crystal; symmetry; theory; result
Fe3Ge (iron germanide); Pm-3n; r2SCAN; "mean Bader basin volume (Fe) 11.4 Å³; mean Bader basin volume (Ge) 15.3 Å³"
C4H5ClN2O4; P21/c; r2SCAN+rVV10; distance to the next valence band 0.00 eV
HfTaP (hafnium tantalum phosphide); Pnma; r2SCAN; "electrons per atom (filled shells, Hf 5d) 3.2; band centre from the Fermi level (filled shells, Hf 5d) -2.99 eV; electrons per atom (filled shells, Ta 5d) 4.2; band centre from the Fermi level (filled shells, Ta 5d) -2.92 eV; electrons per atom (filled shells, P 3p) 3.6; band centre from the Fermi level (filled shells, P 3p) -5.26 eV"
Pd6In2Sb (palladium indium antimonide); P-62m; r2SCAN; "electrons per atom (filled shells, Pd 4d) 9.4; band centre from the Fermi level (filled shells, Pd 4d) -2.72 eV; electrons per atom (filled shells, In 5s) 1.1; band centre from the Fermi level (filled shells, In 5s) -6.06 eV; electrons per atom (filled shells, In 5p) 2.0; band centre from the Fermi level (filled shells, In 5p) -3.27 eV"
intermetallic SrLa2; P-3m1; r2SCAN; "nearest neighbours (La–La) 3.71 Å; nearest neighbours (Sr–Sr) 3.93 Å"
Na2Rh2GeS6; C2/m; r2SCAN; mean electron mass 0.97 electron masses
ordered Ta0.5Nb0.5W2Mo; P-4m2; r2SCAN; "interband ε2 (0.5 eV) 44; interband ε2 (0.75 eV) 36; interband ε2 (1 eV) 34; interband ε2 (1.25 eV) 33; interband ε2 (1.5 eV) 32; interband ε2 (2 eV) 20"
intermetallic SrZn5; Pnma; r2SCAN; "absorption of a small sphere in water (400 to 700 nm) 12 μm²/μm³; absorption of a small sphere in water (700 to 1350 nm) 5.1 μm²/μm³"